Crystal, Space group, System, Functional, Result
BeHgTe2, P-42c, H interstitial defect (H_i), the study of a defect in HSE06 (with r²SCAN+rVV10's lattice and size correction), "defect's donor level by HSE06, below the conduction-band bottom 0.79 eV; defect's acceptor level by HSE06, above the valence-band top 0.76 eV; defect's deepest level by HSE06, from the nearer band edge 0.76 eV; formation energy of interstitial H⁺ at the valence-band top, from H2 gas, by HSE06 1.27 eV"
WSeCl4, I4, Cl vacancy (V_Cl), the study of a defect in HSE06 (with r²SCAN+rVV10's lattice and size correction), "defect's donor level by HSE06, below the conduction-band bottom 0.92 eV; distance of the anion vacancy's deepest level from a band edge, by HSE06 0.92 eV"
HgCsCl3, P32, Cl-site S (S_Cl), the study of a defect in HSE06 (on r²SCAN+rVV10's structures), "defect's donor level by HSE06, below the conduction-band bottom 0.91 eV; defect's acceptor level by HSE06, above the valence-band top 1.28 eV; defect's deepest level by HSE06, from the nearer band edge 0.91 eV"
Te2S, C2, H interstitial defect (H_i), the study of a defect in HSE06 (with r²SCAN+rVV10's lattice and size correction), "defect's donor level by HSE06, below the conduction-band bottom 0.33 eV; defect's acceptor level by HSE06, above the valence-band top 1.02 eV; defect's deepest level by HSE06, from the nearer band edge 0.33 eV; formation energy of interstitial H⁺ at the valence-band top, from H2 gas, by HSE06 0.64 eV"